Q: What does DFT-r2SCAN give for a-Fe0.41Ni0.3B0.22Zr0.07 (remark: a learned potential made the glass)?
A: The harmonic lattice specific heat CV at 500 K is 0.476 J/g·K and the harmonic lattice specific heat CV at 600 K is 0.485 J/g·K.

Q: What does DFT-r2SCAN give for a-Fe0.66B0.24Ta0.1 (remark: a learned potential made the glass)?
A: The harmonic lattice specific heat CV at 500 K is 0.406 J/g·K and the harmonic lattice specific heat CV at 600 K is 0.414 J/g·K.

Q: What does r2SCAN+rVV10 give for melt-quenched amorphous silicon boron oxynitride (B/(Si+B) = 0.45, N/(N+O) = 0.37) (remark: a learned potential made the glass)?
A: The harmonic lattice specific heat CV at 100 K is 0.237 J/g·K, the harmonic lattice specific heat CV at 150 K is 0.393 J/g·K, the harmonic lattice specific heat CV at 200 K is 0.534 J/g·K, the harmonic lattice specific heat CV at 250 K is 0.660 J/g·K, the harmonic lattice specific heat CV at 300 K is 0.769 J/g·K and the harmonic lattice specific heat CV at 400 K is 0.942 J/g·K.

Task: estimate the DFT-r2SCAN result for amorphous Ti61W18Co15Mo6 (remark: a learned potential made the glass; some cells are partly ordered).
Answer: harmonic lattice specific heat CV at 500 K 0.315 J/g·K and harmonic lattice specific heat CV at 600 K 0.317 J/g·K